DFT results

Ce3Sn (space group Pm-3m), (100) surface by r2SCAN => specific surface energy 0.90 J m-2
Ca3NiGe3 (space group C2/m) by r2SCAN => volumetric mass density 4.32 g/cm3, energy above the lowest-energy combination of other phases 8 meV/atom, cohesive energy (E_coh) 3.90 eV/atom, density of states at the Fermi energy 0.36 per eV per atom